DFT results

1. otherwise H-covered GaN(0001), reaction CH3* + H* → CH4(g) (recombinative desorption) at two neighbouring top atoms (Al-CH3 and Ga-H), H on three top atoms in four, 1.05 nm² cell: RPBE//r2SCAN+rVV10 (remark: r2SCAN+rVV10 missed its lab check on barriers) activation energy 2.08 eV
2. gaseous MgH(OH)⁺, doublet, rearranged, cation of: hydrido(hydroxo)magnesium: ωB97X-D3(BJ) Hirshfeld charge on Mg 0.72 e, integrated spin density on the Mg atom (Hirshfeld partitioning) 0.94
3. the reaction Al(CH3CH(CH2)CH3)2(CH3)* → Al(CH3CH(CH2)CH3)2* + CH3* on Al-terminated Al3Ta(110): r2SCAN+rVV10//rev-vdW-DF2 (remark: the same calculation in rev-vdW-DF2 missed its lab check) transition-state energy referenced to the vapour-phase reactant -1.16 eV
4. Re2Lu (P6_3/mmc), relaxed using the r2SCAN functional: HSE06 + Boltzmann transport with a constant relaxation time (remark: the same calculation in r2SCAN missed its lab check on Hall coefficients for a constant mean free path; the mean Hall coefficient's sign depends on the scattering that is assumed) ordinary R_H at 295 K (H ∥ a, low-field limit, negative if electron-like) -0.630 ×10⁻¹⁰ m³/C, low-field ordinary Hall coefficient R_H at 295 K for B ∥ c 6.15 ×10⁻¹⁰ m³/C, ordinary ⟨R_H⟩ (295 K, B → 0, orientation average) 1.63 ×10⁻¹⁰ m³/C
5. reactant complex of the gas-phase reaction Ru(C2H5)Cp(CO)2 + Si(O)(OSiH3)3 → Ru(CH3CH)Cp(CO)2 + Si(OH)(OSiH3)3, doublet; second reactant: a molecular model of a non-bridging oxygen, which is an Si-O radical; surface modeled: silica: ωB97M-V//ωB97X-D3(BJ) (remark: not checked against measurements) H − H(separated reactants) at 298 K -106.7 kJ/mol
6. hydrogen at the coincidence-lattice interface of iridium (111) with the oxygen-terminated (0001) face of α-quartz SiO2, Ir-site substitutional solute 0.4 Å off the interface plane, 1 solute per 0.83 nm², 13:4 surface-cell ratio, 13.9° in-plane rotation, SiO2 under -0.4% and -0.4% strain: r2SCAN meta-GGA (remark: not checked against measurements; an idealized interface, with no sites tried inside the SiO2; the partner has distorted; the solute relaxes over 1 Å off that site) energy change on moving the solute from an interstitial site in bulk Ir to the segregation site -1.17 eV
7. MgO (Fm-3m), vacancy of Mg next to interstitial H, charge +1, spin 1, about Cs symmetry, nucleus: O with 6 Mg at 2.08 to 2.14 Å, 5.11 Å from the atom with the most spin, mean of 2 alike: PBEsol on HSE06 geometries (remark: HSE06, which gave the structure, may spread the hole too far) ¹⁷O A_iso -0.55 MHz, A_dip(¹⁷O) (A∥ = A_iso + 2A_dip) -2.76 MHz, quadrupolar coupling constant χ of oxygen-17 -0.60 MHz, local spin population from Voronoi analysis 0.040 electrons
8. clean (110) surface of RuAl, C atom (bonded to 2 Ru and 2 Al of the surface) of reacted CF (split into C (on Al and Ru) and F (on Al and Ru)), adsorption density 1.00 nm⁻²: PBEsol ΔSCF on r2SCAN+rVV10 geometries (remark: not checked against measurements; other products may be lower) ΔE_B(C 1s) relative to C bound to 4 H in CH4(g), with the adsorbate-free work function φ added to the Fermi-referenced E_B -2.47 eV
9. the aqueous conversion of [Bi(C6H4O2)(H2O)3]⁺ (roughly square pyramidal, singlet, ligand bound by 2 phenolic O) to [Bi(C6H4O2)(H2O)4]⁺ (octahedral, singlet, ligand bound by 2 phenolic O), balanced by liquid water; ligand, in any protonation state: catecholate: LC-ωPBE-D3(BJ)/SMD//B3LYP-D4 with no outer waters (remark: not checked against measurements) standard Gibbs energy change (ΔG°, 25 °C) 9.1 kJ/mol
10. H3PO4-mediated Si–N bond scission in the SiCN model cluster Si(CH2SiH3)(OH)2-NHSiH3 in water, 3 additional explicit water molecules, 1 M etchant, associative mechanism: ωB97M-V/SMD//B3LYP-D4 (remark: this method missed its lab check) electronic energy of the entrance-channel complex relative to the separated-reactant asymptote -54.2 kJ/mol, electronic energy of the first transition state (Si-O bond formation) relative to the separated reactants -41.2 kJ/mol, ΔE_elec of the intermediate (adduct) vs. separated reactants -69.6 kJ/mol, electronic energy of the silicon–nitrogen bond cleavage transition state (TS2) referenced to the infinitely separated reactants -62.7 kJ/mol, electronic energy of the exit-channel complex relative to the separated-reactant asymptote -118.3 kJ/mol
11. CuTi5Sb3 (P6_3/mcm), relaxed using the r2SCAN functional: PBEsol + Boltzmann transport with a constant relaxation time (remark: the same calculation in r2SCAN missed its lab check on Hall coefficients for a constant mean free path; so anisotropic that a polycrystal's value can lie far from the mean) ordinary R_H at 295 K (H ∥ a, low-field limit, negative if electron-like) 5.28 ×10⁻¹⁰ m³/C, low-field ordinary Hall coefficient R_H at 295 K for B ∥ c -19.4 ×10⁻¹⁰ m³/C, ordinary ⟨R_H⟩ (295 K, B → 0, orientation average) -2.94 ×10⁻¹⁰ m³/C
12. non-crystalline Al2O3 with 7.2 surface OH groups per square nanometer, reaction O-H* + MoOF4 → O-MoOF3* + HF at a full inhibitor layer of aniline (bound by aniline + OH* → C6H6N* + H2O; 4.5 per nm²), surface cell area 1.11 nm², p = 10 Pa: transition-state theory on r2SCAN+rVV10 (remark: not checked against measurements; from a constrained structure, not a true saddle; includes a rearrangement of the surface; one patch of a glass that a learned potential made; other bonds change too; the slab has a lower form; the true top may be higher; with estimated vibrations) common logarithm of the net per-site reaction rate in s⁻¹ at 250 °C, competition from other reactions ignored -13.0, common logarithm of the net per-site reaction rate in s⁻¹ at 400 °C, competition from other reactions ignored -10.3, common logarithm of the net per-site reaction rate in s⁻¹ at 550 °C, competition from other reactions ignored -8.5